r2SCAN predicts that Eu3S2F4 [No. 139] has a compression modulus of 88 GPa.
r2SCAN+rVV10 gives NbKrBr5 [No. 2] a compression modulus of 10 GPa.
r2SCAN gives lanthanum fluoride [No. 62] a compression modulus of 99 GPa. Measurements on LaF3 (P-3c1) find a bulk modulus of 100 GPa.
r2SCAN gives Os4Pt [P63/mmc] a compression modulus of 386 GPa.